Calculated properties

Compound & System & Method & Remark & Result \\
\hline
sapphire (aluminium oxide) & (Mg$_{Al}$ + Y$_{Al}$) complex, charge +1, spin 1, about C1 symmetry, nucleus: O with 3 Al at 1.89 to 1.95 Å, 1 O at 2.16 Å and 1 Mg at 2.41 Å, 2.76 Å from the atom with the most spin & HSE06 & - & integrated p spin density inside the atomic PAW sphere 0.517 electrons \\
B atom on the Si dangling-bond site, back-bonded to two Si and one O, near the HfSiO$_4$/Si(001) interface & 0.7 Å below the upper HfSiO$_4$/Si(001) interface (interface 1), in the Si & HISS & one site in one model; shallow levels aren't counted; a nearby site is lower; a lower state of another sort isn't counted; includes a wider rearrangement of the stack; the carrier is trapped on other atoms nearby & preferred charge state for a Fermi level at the Si valence-band edge 1 e; stable charge state with the Fermi level at the conduction band minimum of Si 0.00 e \\